When Co₄GeSi₃Ta₂ (Amm2, orthorhombic) is calculated with PET-OMat-S (machine-learned potential), the Hill shear modulus is 79.83 GPa, the E_Hill is 211.1 GPa, the VRH Poisson's ratio is 0.322, the polycrystalline longitudinal sound velocity is 5.634 km s⁻¹, the polycrystalline shear wave velocity is 2.886 km s⁻¹ and the Θ_D (elastic) is 408.6 K.
When AlCoCu (P3m1, trigonal) is calculated with EAM (force field), the Hill shear modulus is 31.48 GPa, the E_Hill is 84.40 GPa, the elastic stiffness constant C11 is 133.8 GPa, the elastic stiffness constant C12 is 63.95 GPa, the elastic stiffness constant C13 is 58.10 GPa and the elastic stiffness constant C33 is 169.3 GPa.
When In₂NiO₆Sn (R3, rhombohedral) is calculated with SevenNet-l3i5 (machine-learned potential), the Hill shear modulus is 57.28 GPa, the E_Hill is 152.3 GPa, the elastic stiffness constant C11 is 252.9 GPa, the elastic stiffness constant C12 is 134.8 GPa, the elastic stiffness constant C13 is 98.30 GPa and the elastic stiffness constant C33 is 192.8 GPa.
We ran GGA-PBEsol on N₂NaV (Fd-3m, cubic) and found that its Hill shear modulus is 17.35 GPa, its E_Hill is 49.46 GPa, its elastic stiffness constant C11 is 122.0 GPa, its elastic stiffness constant C12 is 103.9 GPa and its elastic stiffness constant C44 is 26.80 GPa.
When NiTa₃ (Pm-3n, cubic) (lattice fixed to that of Ta₃Ru) is calculated with r²SCAN, the Hill shear modulus is 91.98 GPa, the E_Hill is 236.0 GPa, the elastic stiffness constant C11 is 368.9 GPa, the elastic stiffness constant C12 is 87.24 GPa, the elastic stiffness constant C44 is 68.71 GPa and the largest atomic spin magnetic moment is 0.000 μ_B.
We ran PET-OMat-S (machine-learned potential) on Br₆In₂KSc (R3, rhombohedral) and found that its Hill shear modulus is 3.10 GPa, its E_Hill is 8.56 GPa, its elastic stiffness constant C11 is 18.51 GPa, its elastic stiffness constant C12 is 13.95 GPa, its elastic stiffness constant C13 is 9.00 GPa and its elastic stiffness constant C33 is 11.83 GPa.
We ran GGA-PBEsol on CdHgSTe (R3m, rhombohedral) and found that its Hill shear modulus is 14.12 GPa, its E_Hill is 38.59 GPa, its elastic stiffness constant C11 is 71.10 GPa, its elastic stiffness constant C12 is 37.47 GPa, its elastic stiffness constant C13 is 34.30 GPa and its elastic stiffness constant C33 is 80.22 GPa.
When GaBiS2 (R-3m) is calculated with MACE-MPA-0 (machine-learned potential), the Hill shear modulus is 19.05 GPa, the E_Hill is 49.78 GPa, the elastic stiffness constant C11 is 78.02 GPa, the elastic stiffness constant C12 is 32.80 GPa, the elastic stiffness constant C13 is 33.90 GPa and the elastic stiffness constant C33 is 44.69 GPa.
We ran PET-MAD-S 1.6 (machine-learned potential) on Cd₅Cu₃ (I4mm, tetragonal) and found that its Hill shear modulus is 11.81 GPa, its E_Hill is 33.77 GPa, its elastic stiffness constant C11 is 129.2 GPa, its elastic stiffness constant C12 is 44.17 GPa, its elastic stiffness constant C13 is 77.85 GPa and its elastic stiffness constant C33 is 77.01 GPa.
When Cd₄SSe₂Te (P1, triclinic) (ordered P1 structure with 80% unlike-atom pairs) is calculated with PET-OMat-S (machine-learned potential), the Hill shear modulus is 14.72 GPa, the E_Hill is 39.67 GPa, the highest Γ-point phonon frequency of the simulation cell is 241.7 cm⁻¹, the ΔE vs. Cm order is -5.616 meV per atom, the VRH Poisson's ratio is 0.347 and the polycrystalline longitudinal sound velocity is 3.467 km s⁻¹.
We ran PET-MAD-S 1.6 (machine-learned potential) on SrYF5 (Immm) and found that its Hill shear modulus is 17.93 GPa, its E_Hill is 48.93 GPa, its VRH Poisson's ratio is 0.364, its polycrystalline longitudinal sound velocity is 5.067 km s⁻¹, its polycrystalline shear wave velocity is 2.342 km s⁻¹ and its Θ_D (elastic) is 290.8 K.
We ran GGA-PBEsol on NbB2 (P63/mmc) (on the lattice of WB2) (remark: doubtful) and found that its Hill shear modulus is 258.5 GPa, its E_Hill is 628.3 GPa, its elastic stiffness constant C11 is 638.3 GPa, its elastic stiffness constant C12 is 164.5 GPa, its VRH Poisson's ratio is 0.215 and its polycrystalline longitudinal sound velocity is 10.09 km s⁻¹. In experiments on unstrained NbB2 (hexagonal, P6/mmm), the Young's modulus is 650 GPa.
We ran SevenNet-l3i5 (machine-learned potential) on InSbS4 (P-1) and found that its Hill shear modulus is 6.41 GPa, its E_Hill is 16.50 GPa, its VRH Poisson's ratio is 0.288, its polycrystalline longitudinal sound velocity is 2.300 km s⁻¹, its polycrystalline shear wave velocity is 1.256 km s⁻¹ and its Θ_D (elastic) is 142.9 K.
We ran MACE-MPA-0 (machine-learned potential) on Li₂NbO₃ (Immm, orthorhombic) and found that its Hill shear modulus is 84.58 GPa, its E_Hill is 210.9 GPa, its VRH Poisson's ratio is 0.247, its polycrystalline longitudinal sound velocity is 7.462 km s⁻¹, its polycrystalline shear wave velocity is 4.326 km s⁻¹ and its Θ_D (elastic) is 675.4 K.
When MgS₄V₂ (Pnnm, orthorhombic) is calculated with PET-OMat-S (machine-learned potential), the Hill shear modulus is 53.35 GPa, the E_Hill is 133.5 GPa, the VRH Poisson's ratio is 0.251, the polycrystalline longitudinal sound velocity is 6.656 km s⁻¹, the polycrystalline shear wave velocity is 3.836 km s⁻¹ and the Θ_D (elastic) is 496.6 K.
We ran r2SCAN+D3(BJ) on CSe₂ (carbon diselenide) (C2/c, monoclinic) and found that its Hill shear modulus is 3.49 GPa and its E_Hill is 8.91 GPa.
When LaSeTeTl (R3m, rhombohedral) is calculated with GGA-PBEsol, the Hill shear modulus is 18.66 GPa, the E_Hill is 47.57 GPa, the elastic stiffness constant C11 is 61.66 GPa, the elastic stiffness constant C12 is 19.78 GPa and the elastic stiffness constant C13 is 26.17 GPa.
When InPdPrPt (P6₃mc, hexagonal) is calculated with MACE-MPA-0 (machine-learned potential), the Hill shear modulus is 35.07 GPa, the E_Hill is 93.18 GPa, the elastic stiffness constant C11 is 151.5 GPa, the elastic stiffness constant C12 is 79.87 GPa, the elastic stiffness constant C13 is 59.32 GPa and the elastic stiffness constant C33 is 124.5 GPa.
When orthorhombic perovskite GaO₃Yb is calculated with MACE-MPA-0 (machine-learned potential), the Hill shear modulus is 35.23 GPa, the E_Hill is 97.11 GPa, the VRH Poisson's ratio is 0.378, the polycrystalline longitudinal sound velocity is 4.589 km s⁻¹, the polycrystalline shear wave velocity is 2.030 km s⁻¹ and the Θ_D (elastic) is 304.0 K.
We ran EAM (force field) on MoAu3 (R-3m) and found that its Hill shear modulus is 29.17 GPa, its E_Hill is 82.21 GPa, its elastic stiffness constant C11 is 206.0 GPa, its elastic stiffness constant C12 is 130.6 GPa, its elastic stiffness constant C13 is 118.4 GPa and its elastic stiffness constant C33 is 213.3 GPa.
When AsCdCo₂P (I4mm, tetragonal) is calculated with MACE-MPA-0 (machine-learned potential), the Hill shear modulus is 24.12 GPa, the E_Hill is 67.69 GPa, the elastic stiffness constant C11 is 166.4 GPa, the elastic stiffness constant C12 is 105.0 GPa, the elastic stiffness constant C13 is 85.74 GPa and the elastic stiffness constant C33 is 166.0 GPa.
We ran SevenNet-l3i5 (machine-learned potential) on O₆SrTeZr (P312, trigonal) and found that its Hill shear modulus is 39.00 GPa, its E_Hill is 101.3 GPa, its elastic stiffness constant C11 is 193.5 GPa, its elastic stiffness constant C12 is 99.56 GPa, its elastic stiffness constant C13 is 44.37 GPa and its elastic stiffness constant C33 is 85.39 GPa.
We ran MACE-MPA-0+D3(BJ) (machine-learned potential) on LiS₂Sb (Pnma, orthorhombic) and found that its Hill shear modulus is 12.94 GPa, its E_Hill is 34.88 GPa, its VRH Poisson's ratio is 0.348, its polycrystalline longitudinal sound velocity is 3.844 km s⁻¹, its polycrystalline shear wave velocity is 1.858 km s⁻¹ and its Θ_D (elastic) is 224.1 K.
When Cu₃Na₃P₂S₈ (P1, triclinic) is calculated with PET-OMat-S (machine-learned potential), the Hill shear modulus is 14.12 GPa, the E_Hill is 38.13 GPa, the VRH Poisson's ratio is 0.350, the polycrystalline longitudinal sound velocity is 4.595 km s⁻¹, the polycrystalline shear wave velocity is 2.206 km s⁻¹ and the Θ_D (elastic) is 269.1 K.
When Al₂Ni₃Y (Cmmm, orthorhombic) is calculated with PET-OMat-S (machine-learned potential), the Hill shear modulus is 64.26 GPa, the E_Hill is 164.0 GPa, the VRH Poisson's ratio is 0.276, the polycrystalline longitudinal sound velocity is 5.930 km s⁻¹, the polycrystalline shear wave velocity is 3.298 km s⁻¹ and the Θ_D (elastic) is 444.0 K.
When Co₄Pt₃ (Imm2, orthorhombic) is calculated with PET-OMat-S (machine-learned potential), the Hill shear modulus is 86.98 GPa, the E_Hill is 225.6 GPa, the VRH Poisson's ratio is 0.297, the polycrystalline longitudinal sound velocity is 4.503 km s⁻¹, the polycrystalline shear wave velocity is 2.421 km s⁻¹ and the Θ_D (elastic) is 341.2 K.
We ran GFN1-xTB (tight binding) on Sn5Si3 (P-4m2) and found that its Hill shear modulus is 20.37 GPa, its E_Hill is 55.23 GPa, its elastic stiffness constant C11 is 91.15 GPa, its elastic stiffness constant C12 is 47.71 GPa, its elastic stiffness constant C13 is 54.06 GPa and its elastic stiffness constant C33 is 81.01 GPa.
We ran PET-OMat-S (machine-learned potential) on NiAgIr6 (P4/mmm) (on the lattice of PtAgIr6) and found that its Hill shear modulus is 95.80 GPa, its E_Hill is 251.2 GPa, its elastic stiffness constant C11 is 322.8 GPa, its elastic stiffness constant C12 is 175.9 GPa, its elastic stiffness constant C13 is 168.5 GPa and its elastic stiffness constant C33 is 321.5 GPa.
We ran SG4 on NaLi2IrH6 (P-3m1) and found that its Hill shear modulus is 14.69 GPa, its E_Hill is 36.87 GPa, its elastic stiffness constant C11 is 61.36 GPa, its elastic stiffness constant C12 is 10.85 GPa and its elastic stiffness constant C13 is 0.82 GPa.
When Ba₄O₆Sb (R-3c, rhombohedral) is calculated with MACE-MPA-0 (machine-learned potential), the Hill shear modulus is 30.63 GPa, the E_Hill is 79.32 GPa, the elastic stiffness constant C11 is 104.7 GPa, the elastic stiffness constant C12 is 46.68 GPa, the elastic stiffness constant C13 is 33.04 GPa and the elastic stiffness constant C33 is 147.9 GPa.
When BaS (barium sulfide) (P6₃/mmc, hexagonal) is calculated with PET-OMAD-S (machine-learned potential), the Hill shear modulus is 21.03 GPa, the E_Hill is 54.03 GPa, the elastic stiffness constant C11 is 62.33 GPa, the elastic stiffness constant C12 is 34.27 GPa, the elastic stiffness constant C13 is 21.92 GPa and the elastic stiffness constant C33 is 97.62 GPa.
When FeIr₂Mo (Pmmm, orthorhombic) (lattice fixed to that of CrFeIr₂) is calculated with SevenNet-0 (machine-learned potential), the Hill shear modulus is 93.45 GPa, the E_Hill is 257.5 GPa, the VRH Poisson's ratio is 0.378, the polycrystalline longitudinal sound velocity is 5.309 km s⁻¹, the polycrystalline shear wave velocity is 2.351 km s⁻¹ and the Θ_D (elastic) is 334.6 K.